Calculated properties

We ran DFT-r2SCAN on LaFeSi2 (P-1) and found that its volume is 18 Å³ per atom.

When TbPd2Ge (Pnma) is calculated with DFT-r2SCAN, the mean Bader basin volume (Tb) is 16.6 Å³, the mean Bader basin volume (Pd) is 20.0 Å³ and the mean Bader basin volume (Ge) is 16.4 Å³.

When YPd4In8 (I4/mmm) is calculated with DFT-r2SCAN, the plasma frequency is 4.45 eV, the rms Fermi velocity is 6.97 ×10⁵ m/s, the resistivity times mean free path is 18.9 ×10⁻¹⁶ Ω m², the lowest plasma frequency is 4.32 eV, the highest plasma frequency is 4.50 eV and the resistivity times mean free path along best axis is 17.4 ×10⁻¹⁶ Ω m².

When BaCo12B6 (R-3m) is calculated with DFT-r2SCAN, the mean Bader basin volume (Ba) is 20.8 Å³, the mean Bader basin volume (Co) is 10.4 Å³ and the mean Bader basin volume (B) is 8.1 Å³.

When Ba2Ag4InGe3 (P-4m2) is calculated with DFT-r2SCAN, the width of hyperbolic range is 0.00 eV and the mean interband ε2 from 800 to 2500 nm is 30.

When AgCrTiS4 (P1) is calculated with DFT-r2SCAN, the net magnetic moment is 0.0 μB per atom.

When KCd4AsP2 (R-3m) is calculated with r²SCAN+rVV10 shifted to the HSE06 gap, the refractive index at 589 nm (across c) is 4.66 and the refractive index at 589 nm (along c) is 4.18.

When Ba3Bi2ZnO9 (P-3m1) is calculated with DFT-r2SCAN, the bulk modulus is 120 GPa.

When Sr2PdAl2 (C2/c) is calculated with DFT-r2SCAN, the interband ε2 (0.5 eV) is 57, the interband ε2 (0.75 eV) is 31, the interband ε2 (1 eV) is 30, the interband ε2 (1.25 eV) is 29, the interband ε2 (1.5 eV) is 20 and the interband ε2 (2 eV) is 15.

We ran r²SCAN+U on GeVO4 (I-4) and found that its magnetisation is 0.11 T.

We ran r²SCAN+rVV10 on AgAu2GeSe4 (I222) and found that its resistivity times mean free path along worst axis is 42.0 ×10⁻¹⁶ Ω m².

We ran DFT-r2SCAN on fransoletite (Ca3Be2(HPO4)2(PO4)2·4H2O) and found that its distance to the next valence band is 0.00 eV.

When Y5Co19 (R-3m) is calculated with DFT-r2SCAN, the volume is 14 Å³ per atom.

We ran r²SCAN+rVV10 on Sr3Au4As2 (C2/m) and found that its states at the Fermi level per eV per atom of its element (Sr 4d) is 0.15, its states at the Fermi level per eV per atom of its element (Au 5d) is 0.061, its states at the Fermi level per eV per atom of its element (As 4s) is 0.017 and its states at the Fermi level per eV per atom of its element (As 4p) is 0.26.

We ran r²SCAN+rVV10 on La4AsPS2 (P2/m) and found that its elastic constant (C44) is 65.5 GPa, its elastic constant (C55) is 64.2 GPa, its elastic constant (C66) is 47.7 GPa, its elastic constant (C15) is -25.5 GPa, its elastic constant (C25) is 23.7 GPa and its elastic constant (C35) is -0.5 GPa.

When Ca2MgMoO6 (C2/m) is calculated with DFT-HSE06, the calculated least direct gap is 3.71 eV and the calculated band gap with spin-orbit coupling is 3.71 eV.